DFT results

r2SCAN run on zinc-blende AlAs (space group F-43m), Si on Al's site next to Te on As's site, charge 0, C3v symmetry, local vibrational mode: the 3rd highest of 3, in a phonon gap (remark: its lab check passed, but had no case like this) finished: harmonic wavenumber = 245 cm-1, harmonic wavenumber (64-site cell, one k-point) = 250 cm-1, harmonic wavenumber (³⁰Si in place of ²⁸Si at the defect's Si) = 240 cm-1
r2SCAN+rVV10//rev-vdW-DF2 run on Cl elimination from adsorbed SiH3Cl to adsorbed SiH3 on Si-terminated Mo3Si(110) already carrying 8.9 Cl/nm², cell cross-section 1.35 nm^2 (remark: the same calculation in rev-vdW-DF2 missed its lab check on clean surfaces' barriers; the saddle has no imaginary mode on a rigid slab; the layer rearranges into a higher form than its reference, and a lower one may exist; DFT didn't follow the whole path; it binds differently on the clean surface) finished: energy of the transition state less that on the clean surface, both relative to the gas = 3.95 eV
ωB97X-D3(BJ) run on transition state of the gas-phase insertion Pt(MeCp)(CH3)3 + SiHCl → Pt(SiHClCH3)(MeCp)(CH3)2, singlet pathway finished: magnitude of the imaginary frequency = 205 cm-1, total Hirshfeld charge on the first reactant's atoms = 0.18 e
r2SCAN+rVV10 run on α-cristobalite SiO2(101) surface with 4.9 single silanol groups per nm², band of the O-H stretch of hydrogen-bonded OH bonded to Al and Si (one mode per cell) at the reacting site after the step O-SiMe3* + AlMe3 → O-AlMe2* + SiMe4 (earlier: SiMe3(NMe2) binds at O-H and loses NMe2 as HNMe2), supercell cross-section 1.6 nm² (remark: such values missed their lab check in r2SCAN+rVV10; the product may have lower forms) finished: harmonic wavenumber = 3532 cm-1, harmonic wavenumber with D in place of H = 2572 cm-1
LAK on r2SCAN geometries run on a-InGaO (In:Ga = 1:5), O atom (bonded to 3 Ga; 2.65 Å from the defect) at an O vacancy (charge 0; the missing O was bonded to 1 In and 2 Ga; nearest metals Ga at 1.6 Å, Ga at 2.1 Å, In at 2.2 Å, Ga at 3.0 Å and Ga at 3.3 Å) (remark: such values missed their lab check; a learned potential made the glass) finished: quadrupole coupling C_Q of ¹⁷O = 5.40 MHz
r2SCAN run on O vacancy near the interface of SiO2 on polar Al0.25Ga0.75N surfaces, a-SiO2/Al0.25Ga0.75N(000-1) N-face, interface 2, 4.1 Å into the a-SiO2, site bonded to 2 Si (remark: one site in one model; shallow levels aren't counted) finished: stable charge with the Fermi level at the VBM of Al0.25Ga0.75N = 2 e, stable charge with the Fermi level at the CBM of Al0.25Ga0.75N = 0.00 e
r2SCAN run on amorphous In-Zn oxide (In:Zn = 1:1), O atom (bonded to 3 In and 1 Zn at 1.93 to 2.62 Å), defect-free, quenched sample 7 (remark: such values missed their lab check; a learned potential made the glass) finished: quadrupole coupling C_Q of ¹⁷O = -3.17 MHz, field-gradient asymmetry η = 0.71
harmonic transition-state theory on rev-vdW-DF2 run on reaction Ru(hfac)2(CO)2* → Ru(hfac)(CO)2* + hfac* on Ru(0001) precovered with 3.8 NH per nm², 1.59 nm² cell, hfac: hexafluoroacetylacetonate (remark: this method missed its lab check on clean surfaces' barriers; any barrier to entering the layer is left out; DFT didn't follow the whole path; may be too fast, as any rise to the separated fragments isn't counted) finished: log10 of the reaction probability per collision from the gas (300 °C, if the layer doesn't block it) = 0.0
r2SCAN run on aluminium nitride, Hf–N complex (Hf_Al–N_i), q = -2 finished: Bader charge of N (one atom 1.1 Å from the defect's centre) = -2.25 e, Bader charge of N (mean over 2 atoms 1.9 Å from the defect's centre) = -2.16 e, Bader charge of Al (mean over 2 atoms 2.2 Å from the defect's centre) = 2.42 e, Bader charge of Al (mean over 2 atoms 2.3 Å from the defect's centre) = 2.42 e, Bader charge of N (one atom 2.6 Å from the defect's centre) = -2.37 e, Bader charge of N (mean over 2 atoms 2.9 Å from the defect's centre) = -2.24 e
PBE0-D3(BJ)/SMD//B3LYP-D4 run on breaking of the Si-Si bond in SiF3-SiH2PH2 by HF2⁻ in water (P-doped silicon modelled as a cluster), extra explicit waters: 3, etchant: 1 M, mechanism: associative, path: alternative to the lowest found (remark: this method missed its lab check; rough, as a constrained structure stands in for a saddle) finished: Gibbs energy barrier at 25 °C (largest rise from the reactants or any minimum reached first) = 61.4 kJ/mol
r2SCAN+rVV10//rev-vdW-DF2 run on COOH adsorbed on Mo(321) precovered with 2.4 (Cp) per nm², 1.67 nm² cell (remark: the same calculation in rev-vdW-DF2 missed its lab check on clean surfaces; the layer has a lower arrangement that the search missed; the clean surface's cell may differ in width) finished: change in adsorption energy from the clean surface (positive if weaker) = 0.33 eV
r2SCAN run on Ti vacancy on Si/Ti-terminated C54 TiSi2(100), ideal (unreconstructed) surface, lattice constants in order a < b < c (remark: not checked against measurements; may depend on the cell's size; may not be converged with the cell's size; this ideal face wouldn't be stable in equilibrium) finished: effective formation energy (against the bulk, stoichiometric crystal at 300 °C) = -1.11 eV
ωB97M-V/SMD//B3LYP-D4 run on intermediate 1 in the scission of the Si-Ge bond of SiGe (cluster model SiH2(GeH3)-GeH3) by the OH⁻ anion in an aqueous medium, 1 further explicit water, etchant at 1 mol/L, associative path; at this point: adduct finished: Si-Ge Wiberg bond order (bond to the leaving group) = 0.36, intrinsic atomic orbital charge on the central Si = 0.77 e, intrinsic atomic orbital charge on the leaving Ge = -0.25 e, Si-O Wiberg bond order (new bond) = 0.57
r2SCAN ΔSCF on r2SCAN+rVV10 geometries run on clean monoclinic HfO2(001) surface, B atom (bonded to 4 H and B; 1.5 Å above the adsorbate-free surface's top heavy atom) of intact adsorbed B2H6, adsorption density 0.95 nm⁻² (remark: not checked against measurements; the surface is metastable, as it has a lower form; at best metastable, as a reacted form is lower; a bond of the surface opens) finished: core-level B 1s binding-energy shift (relative to B bonded to 4 H and B in gaseous B2H6) = -0.01 eV, initial-state part of the B 1s shift (relative to B bonded to 4 H and B in gaseous B2H6) = 1.75 eV, final-state (screening) part of the B 1s shift (relative to B bonded to 4 H and B in gaseous B2H6) = -1.76 eV
ωB97M-V/SMD//B3LYP-D4 run on the first intermediate in the aqueous cleavage of the Zr-O bond of Zr(OH)3-OZr(OH)3 (a cluster model of ZrO2) by H3PO4, 1 further explicit water, etchant at 1 mol/L, a path on which the metal first binds the new group; at this point: with the bond whole and a new group other than water on the metal finished: Zr-O Wiberg bond order (bond to the leaving group) = 0.81, intrinsic atomic orbital charge on the central Zr = 1.71 e, intrinsic atomic orbital charge on the leaving O = -0.82 e
r2SCAN molecular dynamics run on GaN(0001), with OH on three in four of the top Ga atoms and H2O on the rest, recoil ejection of Ga(OH) from the surface, kick along the outward normal to the group Ga(OH) as a whole, which has 3 Ga-N bonds to the surface and whose Ga lies 2.34 Å below the highest atom, 1.05 nm² cell at 0 K, one trajectory after a recoil of 11.01 eV finished: gain in potential energy (at 151.3 fs) = 8.53 eV, gain in potential energy (at 193.3 fs) = 8.18 eV